Calculated properties

| formula | symmetry | system | method | D(E) averaged from about 0.4 eV below to about 0.4 eV above EF [states/eV per atom] |
|---|---|---|---|---|
| WTiC2 | R-3m, No. 166 | - | LDA (VWN) | 0.330 |
| cadmium germanium arsenide | Amm2, No. 38 | In_Ge defect (site 2 of 2), 1 out of 8 | DFT-PBE | 0.294 |